First-principles data

* Zr₆ZnBi₂ (#189): r2SCAN nearest-neighbour Zr–Zn distance 2.69 Å, nearest-neighbour Zr–Bi distance 3.03 Å
* Sr₄Ca₃Mg (001) (#123), Ca-terminated, with Sr, Ca, Sr and Ca beneath: r2SCAN work function Φ 2.74 eV
* MgTiI₄ (#10): HSE06 calculated E_g (1L) 2.60 eV
* Ba₆PdAg (0001) (#163), terminated by a half layer of Ag, with 3 Ba beneath: r2SCAN work function Φ 2.67 eV
* vanadium aluminum carbide MAX phase, aluminum vacancy (Vac_{Al}) diffusion, path: the easiest: r2SCAN on a learned potential's paths migration energy ΔE_m 0.80 eV
* indium germanate (In₂Ge₂O₇) (#227), oxygen vacancy (V_{O}), 48f site at (0.42, 0.12, 0.12), most favorable growth conditions for the defect: r2SCAN with HSE06 band edges (remark: further charges may be stable) energy of formation for net charge +2 with the electron chemical potential at the VBM -4.63 eV, energy of formation for net charge +1 with the electron chemical potential at the VBM -1.57 eV, energy of formation for net charge 0 with the electron chemical potential at the VBM 1.51 eV
* rhombohedral lanthanum aluminate, interstitial fluorine (Fᵢ) diffusion, charge state +1: HSE06 (remark: r2SCAN's barrier changed by +0.34 eV from the smaller supercell to the larger, so it may not be converged in the cell's size; At the highest saddle the closed shell isn't the lowest electronic state; r2SCAN's value in the smaller cell, where this and the later corrections are taken, differs from the larger cell's by 0.42 eV; In earlier runs, with structures that HSE06 relaxed itself, its barrier was 2.61 eV, so r2SCAN's may not suit this or the later methods; this method missed its lab check) energy barrier for diffusion within the (0 0 1) plane 3.12 eV
* delta-hafnium nitride, Sn at infinite dilution: r2SCAN (remark: it replaces Hf) solution energy referenced to the solute chemical potential at saturation 5.28 eV, ΔV on adding the solute 3.6 Å³ per solute atom
* WC-type NbN (P-6m2), N and Nb on each other's sites, charge: 0: r2SCAN defect formation energy E_form of a closely spaced antisite pair 17.52 eV
* iridarsenite (IrAs2) (P21/c), (001) surface, ending in As over As and Ir: r2SCAN work function Φ 4.85 eV
* Sr3AlAs3 (Cmce), neutral Sr vacancy, site 8f at 0 0.17 0.15, Sr-rich: r2SCAN+rVV10 formation enthalpy 4.78 eV
* La₂Al₂Ge₃ (10-1) (#12), Ge-terminated, with Al beneath: r2SCAN surface energy γ 0.73 J/m²
* MnInO3 (P63cm), (10-10) surface, ending in O over MnInO, O and MnInO3, from the bulk band edges: r2SCAN+U ionization energy 5.53 eV
* InGa₇N₈ (001) (#8), Ga₂N₂-terminated, with InGaN₂ beneath, from the bulk band edges: HSE06 conduction band minimum below the vacuum level 3.98 eV
* cuprite (cuprous oxide), magnesium substitutional on copper paired with a copper vacancy (Mg_{Cu}–V_{Cu}): HSE06 complex binding energy (Fermi level in the middle of the gap, positive = bound) 2.27 eV
* rhombohedral aluminum carbide: r2SCAN formation energy relative to the convex hull 0.0 meV atom⁻¹, crystal binding energy relative to isolated atoms 5.54 eV/atom, density 2.98 g/cm3; vs lab value: density 2.95 g/cm³ (hexagonal, 298 K)
* C (Fd-3m), Er on C's site: r2SCAN with HSE06 band edges number of unpaired non-4f electrons (q = +2) 1, number of unpaired non-4f electrons (q = +1) 0.00, number of unpaired non-4f electrons (q = 0) 1, number of unpaired non-4f electrons (q = -1) 0.00
* YNiIn₂ (100) (#63), YNiIn₂-terminated, with YNiIn₂ beneath: r2SCAN half the trace of the surface stress tensor (tensile positive) 1.7 N/m
* Ho₂Si₄CN₆ (#14), nitrogen-on-silicon antisite (N_{Si}), on the 4e position, fractional coordinates 0.5, 0.52, 0.25: HSE06 (remark: further charges may be stable; 4f levels left out) (1+/0) charge transition level above the VBM 2.31 eV, (1+/0) charge transition level below the CBM 2.11 eV, (0/1−) charge transition level above the VBM 2.44 eV, (0/1−) charge transition level below the CBM 1.98 eV
* rubidium triiodide (RbI₃) (#62), electron self-trapping: r2SCAN+rVV10 energy gain upon self-trapping 0.95 eV, E_c − E_t 1.78 eV, energy cost of the lattice distortion 0.83 eV, hopping energy barrier E_hop 0.37 eV
* SrMg₂Bi₂ (#164), magnesium self-interstitial (Mgᵢ), at the allowed chemical potentials that minimize its formation energy: r2SCAN+rVV10 with HSE06 band edges (remark: further charges may be stable) formation energy (E_F = E_g/2) 0.86 eV
* hafnium titanate (HfTiO₄) (#2), vanadium substitutional on hafnium: r2SCAN with HSE06 band edges (remark: further charges may be stable) number of unpaired electrons in the +1 charge state 0.00, number of unpaired electrons in the 0 charge state 1, number of unpaired electrons in the -1 charge state 2, number of unpaired electrons in the -2 charge state 3
* Rh₂WO₆ (110) (#136), terminated by 3 O, with Rh₄W₂O₆ beneath: r2SCAN work function Φ 5.88 eV
* Cs2Cr(SO4)2·6H2O (P21/c), (10-2) surface, ending in 2 H over O, from the bulk band edges: HSE06 conduction band minimum below the vacuum level 0.31 eV